## monoclinic InSb3O6 (#14), (010) facet
r²SCAN+rVV10 results
specific surface energy: 0.60 J/m^2

## orthorhombic HgAs2 (#33), temperature: 900, bands: hse06, carriers: electrons, doping: 19
strained cells' stresses (r²SCAN) results
longitudinal modulus used as AMSET input: 73 GPa

## triclinic Al6TeO12 (#2)
DFT-r2SCAN results
lattice thermal conductivity along the most conductive direction at 300 K (BTE, r2SCAN): 21.16 W m⁻¹ K⁻¹

## orthorhombic actinium sesquioxide (#62)
DFT-r2SCAN results
formation energy per atom: -3.53 eV per atom

## LiVO3 (P21/c)
DFT-r2SCAN results
cell volume per atom: 11.7 Å³/atom

## monoclinic ThZr2GeO8 (#8)
PBE0 results
bandgap calculated with the PBE0 hybrid functional: 6.48 eV

## LiNbO3-type zinc metagermanate
DFT-HSE06 results
formation energy per atom: -1.57 eV per atom

## rhombohedral K2SrMo2O8 (#166)
r²SCAN+rVV10 results
computed direct gap Eg^dir: 4.92 eV

## tetragonal Al2SiAs2Se2 (#111)
r²SCAN+rVV10 results
rigidity modulus: 36 GPa
Young's modulus: 91 GPa

## NaCuO2 (Cmcm), temperature: 300
Boltzmann equation in PET-MAD, on a structure that the potential relaxed and DFT didn't results
MLIP-BTE ratio of four-phonon to total scattering for heat-conducting modes at T = 300 K: 16.0 %
a-axis lattice thermal conductivity at 300 K (BTE, machine-learned potential): 25.62 W m⁻¹ K⁻¹
MLIP-BTE κl ∥ b at 300 K: 3.06 W m⁻¹ K⁻¹
c-axis phonon thermal conductivity κph at T = 300 K (Boltzmann transport equation, MLFF): 3.90 W m⁻¹ K⁻¹

## NiPb2 (P42/mnm)
r²SCAN, from the optical spectrum results
Drude plasma frequency: 5.33 eV

## monoclinic NiCu4Al5 (#12), (30-1) facet, without spin polarization
DFT-r2SCAN results
vacuum work function: 4.61 eV